DFT results

3C-SiC (F-43m), Ni on C's site, neutral
functional: HSE06 (partly with r2SCAN force constants) + T-matrix and Boltzmann transport
remark: the same calculation in r2SCAN missed its lab check; may not be converged in the phonon mesh; from a small supercell, whose images affect the defect strongly
κ_ph (T = 300 K, n_def = 1 × 10¹⁷ cm⁻³): 533 W m-1 K-1
lattice component of the thermal conductivity at 300 K with 1 × 10¹⁸ defects per cm³: 482 W m-1 K-1
lattice thermal conductivity at 300 K for a defect concentration of 1 × 10¹⁹ cm⁻³: 332 W m-1 K-1
300 K lattice thermal conductivity at a defect density of 1E20 cm-3: 139 W m-1 K-1

α-aluminum oxide, erbium-for-aluminum substitution, neutral defects, 1 × 10²⁰ cm⁻³, directionally averaged
functional: PBEsol (partly with r2SCAN force constants) + T-matrix and Boltzmann transport
remark: the same calculation in r2SCAN missed its lab check; may not be converged in the phonon mesh
phonon thermal conductivity at 300 K with mean free paths limited to 20 nm by boundary scattering: 10.5 W m-1 K-1
phonon thermal conductivity at 300 K with mean free paths limited to 100 nm by boundary scattering: 15.5 W m-1 K-1
phonon thermal conductivity at 300 K with mean free paths limited to 1000 nm by boundary scattering: 20.8 W m-1 K-1

monoclinic gallium(III) oxide, chromium-for-gallium substitution, octahedral Ga site, neutral charge state, 3 unpaired electrons, defect concentration 1 × 10²⁰ cm⁻³, directionally averaged
functional: PBEsol (partly with r2SCAN force constants) + T-matrix and Boltzmann transport
remark: the same calculation in r2SCAN missed its lab check; leaves out scattering by the defect's spin or reorientation
κ_L (300 K, defect mass perturbation only): 16.9 W m-1 K-1
phonon thermal conductivity at 300 K with defect-induced force-constant changes but no mass difference: 16.7 W m-1 K-1

cassiterite (tin dioxide), silicon-for-tin substitution, neutral defects, 1 × 10²⁰ cm⁻³, directionally averaged
functional: r2SCAN + T-matrix and Boltzmann transport
remark: this method missed its lab check
phonon thermal conductivity at 300 K with mean free paths limited to 20 nm by boundary scattering: 10.4 W m-1 K-1
phonon thermal conductivity at 300 K with mean free paths limited to 100 nm by boundary scattering: 19.1 W m-1 K-1
phonon thermal conductivity at 300 K with mean free paths limited to 1000 nm by boundary scattering: 30.0 W m-1 K-1

wurtzite ZnO (P63mc), As on O's site, charge -1, no free-carrier scattering, averaged over directions
functional: PBEsol (partly with r2SCAN force constants) + T-matrix and Boltzmann transport
remark: the same calculation in r2SCAN missed its lab check on dopants that give free carriers; the defect's scattering is probably a little low
κ_ph (T = 300 K, n_def = 1 × 10¹⁷ cm⁻³): 46.3 W m-1 K-1
lattice component of the thermal conductivity at 300 K with 1 × 10¹⁸ defects per cm³: 45.6 W m-1 K-1
lattice thermal conductivity at 300 K for a defect concentration of 1 × 10¹⁹ cm⁻³: 40.7 W m-1 K-1
300 K lattice thermal conductivity at a defect density of 1E20 cm-3: 26.5 W m-1 K-1
phononic thermal conductivity at 300 K with 1 × 10²¹ defects per cubic centimetre: 11.1 W m-1 K-1

aluminum nitride, oxygen-for-nitrogen substitution, q = +1, without phonon-carrier scattering, orientational average
functional: HSE06 (partly with r2SCAN force constants) + T-matrix and Boltzmann transport
remark: the same calculation in r2SCAN missed its lab check on dopants that give free carriers; the defect's scattering is probably a little low
κ_ph (T = 300 K, n_def = 1 × 10¹⁷ cm⁻³): 340 W m-1 K-1
lattice component of the thermal conductivity at 300 K with 1 × 10¹⁸ defects per cm³: 340 W m-1 K-1
lattice thermal conductivity at 300 K for a defect concentration of 1 × 10¹⁹ cm⁻³: 334 W m-1 K-1
300 K lattice thermal conductivity at a defect density of 1E20 cm-3: 294 W m-1 K-1
phononic thermal conductivity at 300 K with 1 × 10²¹ defects per cubic centimetre: 184 W m-1 K-1

gallium nitride, iridium-for-gallium substitution, defect charge +2, conc. 1E20 cm-3, w/o free-carrier scattering, directional avg.
functional: r2SCAN + T-matrix and Boltzmann transport
remark: this method missed its lab check on dopants that give free carriers
κ_L (300 K, defect mass perturbation only): 111 W m-1 K-1

gallium arsenide, antimony-for-arsenic substitution, neutral charge state, defect density 1×10²⁰ cm⁻³
functional: HSE06 (partly with r2SCAN force constants) + T-matrix and Boltzmann transport
remark: the same calculation in r2SCAN missed its lab check
κ_L (300 K, defect mass perturbation only): 40.3 W m-1 K-1
phonon thermal conductivity at 300 K with defect-induced force-constant changes but no mass difference: 43.8 W m-1 K-1

rhombohedral indium gallium zinc oxide (R3m, #160), nitrogen-for-oxygen substitution, 1×10²⁰ cm⁻³ neutral defects on Ga3Zn1-coordinated oxygen sites of the ordered structure, 1 unpaired spin each
functional: PBEsol (partly with r2SCAN force constants) + T-matrix and Boltzmann transport
remark: the same calculation in r2SCAN missed its lab check; leaves out scattering by the defect's spin or reorientation; the real, disordered material conducts heat much less well
lattice thermal conductivity perpendicular to the c axis at 300 K: 24.6 W m-1 K-1
lattice thermal conductivity along the c axis at 300 K: 17.9 W m-1 K-1

C (Fd-3m), Y on C's site, charge -1, no free-carrier scattering, 1e20 defects/cm³
functional: HSE06 (partly with r2SCAN force constants) + T-matrix and Boltzmann transport
remark: the same calculation in r2SCAN missed its lab check on dopants that give free carriers; from a small supercell, whose images affect the defect strongly
phonon thermal conductivity at 300 K with mean free paths limited to 20 nm by boundary scattering: 60.7 W m-1 K-1
phonon thermal conductivity at 300 K with mean free paths limited to 100 nm by boundary scattering: 156 W m-1 K-1
phonon thermal conductivity at 300 K with mean free paths limited to 1000 nm by boundary scattering: 284 W m-1 K-1

zincblende boron phosphide (F-43m, #216), magnesium-for-boron substitution, charge state -1, free-carrier scattering neglected, defect concentration 1 × 10²⁰ cm⁻³
functional: r2SCAN + T-matrix and Boltzmann transport
remark: this method missed its lab check on dopants that give free carriers
phonon thermal conductivity at 300 K with mean free paths limited to 20 nm by boundary scattering: 25.4 W m-1 K-1
phonon thermal conductivity at 300 K with mean free paths limited to 100 nm by boundary scattering: 53.6 W m-1 K-1
phonon thermal conductivity at 300 K with mean free paths limited to 1000 nm by boundary scattering: 90.5 W m-1 K-1

zinc-blende AlAs (F-43m), H on As's site, neutral, H relaxed off the site, like an interstitial beside a vacancy
functional: r2SCAN + T-matrix and Boltzmann transport
remark: this method missed its lab check
κ_ph (T = 300 K, n_def = 1 × 10¹⁷ cm⁻³): 99.9 W m-1 K-1
lattice component of the thermal conductivity at 300 K with 1 × 10¹⁸ defects per cm³: 94.8 W m-1 K-1
lattice thermal conductivity at 300 K for a defect concentration of 1 × 10¹⁹ cm⁻³: 67.6 W m-1 K-1
300 K lattice thermal conductivity at a defect density of 1E20 cm-3: 27.3 W m-1 K-1
phononic thermal conductivity at 300 K with 1 × 10²¹ defects per cubic centimetre: 9.03 W m-1 K-1

zinc-blende GaSb (F-43m), C on Sb's site, charge -1, no free-carrier scattering, 1e20 defects/cm³
functional: HSE06 (partly with r2SCAN force constants) + T-matrix and Boltzmann transport
remark: the same calculation in r2SCAN missed its lab check on dopants that give free carriers
κ_L (300 K, defect mass perturbation only): 29.6 W m-1 K-1

zinc selenide, beryllium-for-zinc substitution, charge-neutral
functional: r2SCAN + T-matrix and Boltzmann transport
remark: this method missed its lab check; a lower structure may have been missed; this charge state may not be the stable one
κ_ph (T = 300 K, n_def = 1 × 10¹⁷ cm⁻³): 18.2 W m-1 K-1
lattice component of the thermal conductivity at 300 K with 1 × 10¹⁸ defects per cm³: 18.1 W m-1 K-1
lattice thermal conductivity at 300 K for a defect concentration of 1 × 10¹⁹ cm⁻³: 17.8 W m-1 K-1
300 K lattice thermal conductivity at a defect density of 1E20 cm-3: 15.5 W m-1 K-1
phononic thermal conductivity at 300 K with 1 × 10²¹ defects per cubic centimetre: 9.45 W m-1 K-1

cubic BAs (F-43m), interstitial Mg, charge +2, no free-carrier scattering, 1e20 defects/cm³
functional: HSE06 (partly with r2SCAN force constants) + T-matrix and Boltzmann transport
remark: the same calculation in r2SCAN missed its lab check on dopants that give free carriers; from a small supercell, whose images affect the defect strongly
phonon thermal conductivity at 300 K with mean free paths limited to 20 nm by boundary scattering: 17.8 W m-1 K-1
phonon thermal conductivity at 300 K with mean free paths limited to 100 nm by boundary scattering: 45.4 W m-1 K-1
phonon thermal conductivity at 300 K with mean free paths limited to 1000 nm by boundary scattering: 99.5 W m-1 K-1

beta-silicon nitride (P63/m, #176), germanium-for-silicon substitution, neutral defects, 1 × 10²⁰ cm⁻³, directionally averaged
functional: PBEsol (partly with r2SCAN force constants) + T-matrix and Boltzmann transport
remark: the same calculation in r2SCAN missed its lab check; this method makes the pure crystal's conductivity far too high
κ_L (300 K, defect mass perturbation only): 103 W m-1 K-1
phonon thermal conductivity at 300 K with defect-induced force-constant changes but no mass difference: 140 W m-1 K-1

zinc-blende GaP (F-43m), Y on Ga's site, neutral, 1e20 defects/cm³
functional: PBEsol (partly with r2SCAN force constants) + T-matrix and Boltzmann transport
remark: the same calculation in r2SCAN missed its lab check; from a small supercell, whose images affect the defect strongly
phonon thermal conductivity at 300 K with mean free paths limited to 20 nm by boundary scattering: 6.03 W m-1 K-1
phonon thermal conductivity at 300 K with mean free paths limited to 100 nm by boundary scattering: 11.7 W m-1 K-1
phonon thermal conductivity at 300 K with mean free paths limited to 1000 nm by boundary scattering: 18.9 W m-1 K-1

silicon, substitutional sulfur atom, net charge: +1, unpaired electrons: 1, free-carrier scattering omitted
functional: HSE06 (partly with r2SCAN force constants) + T-matrix and Boltzmann transport
remark: the same calculation in r2SCAN missed its lab check on dopants that give free carriers; leaves out scattering by the defect's spin or reorientation; from a small supercell, whose images affect the defect strongly
κ_ph (T = 300 K, n_def = 1 × 10¹⁷ cm⁻³): 173 W m-1 K-1
lattice component of the thermal conductivity at 300 K with 1 × 10¹⁸ defects per cm³: 165 W m-1 K-1
lattice thermal conductivity at 300 K for a defect concentration of 1 × 10¹⁹ cm⁻³: 129 W m-1 K-1
300 K lattice thermal conductivity at a defect density of 1E20 cm-3: 64.8 W m-1 K-1

zinc-blende InAs (F-43m), Y on In's site, neutral, 1e20 defects/cm³
functional: PBEsol (partly with r2SCAN force constants) + T-matrix and Boltzmann transport
remark: the same calculation in r2SCAN missed its lab check; the host's gap nearly or wholly closes in this functional
phonon thermal conductivity at 300 K with mean free paths limited to 20 nm by boundary scattering: 2.62 W m-1 K-1
phonon thermal conductivity at 300 K with mean free paths limited to 100 nm by boundary scattering: 4.71 W m-1 K-1
phonon thermal conductivity at 300 K with mean free paths limited to 1000 nm by boundary scattering: 7.67 W m-1 K-1

indium phosphide, titanium-for-indium substitution, charge state +1, free-carrier scattering neglected, defect concentration 1 × 10²⁰ cm⁻³
functional: HSE06 (partly with r2SCAN force constants) + T-matrix and Boltzmann transport
remark: the same calculation in r2SCAN missed its lab check on dopants that give free carriers
κ_L (300 K, defect mass perturbation only): 43.8 W m-1 K-1

m-hafnia, silicon-for-hafnium substitution, charge state 0, optimized geometry with off-center Si, directional average
functional: r2SCAN + T-matrix and Boltzmann transport
remark: this method missed its lab check; the host's anharmonic force constants fit less well than usual
κ_ph (T = 300 K, n_def = 1 × 10¹⁷ cm⁻³): 13.0 W m-1 K-1
lattice component of the thermal conductivity at 300 K with 1 × 10¹⁸ defects per cm³: 13.0 W m-1 K-1
lattice thermal conductivity at 300 K for a defect concentration of 1 × 10¹⁹ cm⁻³: 12.5 W m-1 K-1
300 K lattice thermal conductivity at a defect density of 1E20 cm-3: 9.70 W m-1 K-1
phononic thermal conductivity at 300 K with 1 × 10²¹ defects per cubic centimetre: 4.73 W m-1 K-1

magnesium oxide, arsenic-for-oxygen substitution, charge state -1, free-carrier scattering neglected, defect concentration 1 × 10²⁰ cm⁻³
functional: PBEsol (partly with r2SCAN force constants) + T-matrix and Boltzmann transport
remark: the same calculation in r2SCAN missed its lab check on dopants that give free carriers
κ_L (300 K, defect mass perturbation only): 45.2 W m-1 K-1

zincblende Ge0.5Si0.5 (F-43m, #216), bromine-for-germanium substitution, ordered approximant, net defect charge +1 e, 1×10²⁶ defects/m³, e-ph scattering omitted
functional: PBEsol (partly with r2SCAN force constants) + T-matrix and Boltzmann transport
remark: the same calculation in r2SCAN missed its lab check on dopants that give free carriers; rough, as its electronic state depends on the k-points; the real, disordered material conducts heat much less well
phonon thermal conductivity at 300 K with mean free paths limited to 20 nm by boundary scattering: 6.44 W m-1 K-1
phonon thermal conductivity at 300 K with mean free paths limited to 100 nm by boundary scattering: 11.3 W m-1 K-1
phonon thermal conductivity at 300 K with mean free paths limited to 1000 nm by boundary scattering: 17.8 W m-1 K-1

germanium, substitutional lithium atom, charge state -3, Li relaxed off-center, resembling an interstitial–vacancy pair, free-carrier scattering neglected
functional: r2SCAN + T-matrix and Boltzmann transport
remark: this method missed its lab check on dopants that give free carriers; rough, as its electronic state depends on the k-points; rough, as an atom is too loosely held to be harmonic; sensitive to a small gap between the defect's levels
κ_ph (T = 300 K, n_def = 1 × 10¹⁷ cm⁻³): 60.1 W m-1 K-1
lattice component of the thermal conductivity at 300 K with 1 × 10¹⁸ defects per cm³: 58.1 W m-1 K-1
lattice thermal conductivity at 300 K for a defect concentration of 1 × 10¹⁹ cm⁻³: 46.3 W m-1 K-1
300 K lattice thermal conductivity at a defect density of 1E20 cm-3: 21.9 W m-1 K-1